compound, system, method, remark, result
reaction Ru(CH3C(O)CHC(CH2)O)(acac)(CO)2* → Ru(acac)(CO)2* + CH3C(O)CHC(CH2)O* on Al/Ru-terminated RuAl(110), acac: acetylacetonate, harmonic transition-state theory on rev-vdW-DF2, "this method missed its lab check on barriers; the barrier may be far too high, as the path may not begin at the reactant's lowest pose", "log10 of the forward rate constant in s⁻¹ at 200 °C 8.2; log10 of the forward rate constant in s⁻¹ at 300 °C 9.3; log10 of the forward rate constant in s⁻¹ at 400 °C 10.2; log10(k_rev/s⁻¹) at 300 °C, per site at unit coverages 3.1"
solid C10H20ClN2Sb (SMILES CC(C)(C)[N]1C=C[N](C(C)(C)C)[Sb]1[Cl]), "molecular crystal, space group Pbca, 8 formula units per primitive cell", rev-vdW-DF2, "this method missed its lab check on differences between like compounds; the crystal's bond lengths may be wrong, to judge by measurements; the molecule's bonding changes as it leaves the crystal; this functional's sublimation energies depend on the pseudopotentials", electronic energy change on sublimation (no vibrational terms) 117.0 kJ/mol; latent heat of sublimation at 298 K 111.5 kJ/mol; E_coh (relative to isolated molecules at the in-crystal geometry) 128.3 kJ/mol; molecular relaxation energy (gas-phase minimum minus isolated molecule at its crystal geometry) -11.3 kJ/mol
α-cristobalite SiO2(101) terminated by 4.9 non-geminal single silanol groups per nm², "reaction O-AlMeCl* + O3 → O-AlCl(OOOMe)* (oxidant's insertion; following O-H* + AlMe2Cl → O-AlMeCl* + CH4; the grafted Al is bonded to one O and one OH of the surface), 1.63 nm² cell", HSE06-D3(BJ)//r²SCAN+rVV10, not checked against measurements, "adsorption energy before reaction, E(adsorbed) − E(separated) -0.21 eV; product energy referenced to the separated reactants -3.45 eV"
a-InGaZnO (In:Ga:Zn = 4:2:3), "Zn atom (bonded to 4 O; 3.61 Å from the defect) at an O vacancy (charge +2; the missing O was bonded to 2 In, 1 Ga and 1 Zn; nearest metals In at 2.1 Å, Zn at 2.3 Å, Ga at 2.5 Å, In at 2.7 Å and In at 3.4 Å)", r²SCAN, such values missed their lab check; a learned potential made the glass, C_Q(⁶⁷Zn) 28.3 MHz; ηQ 0.45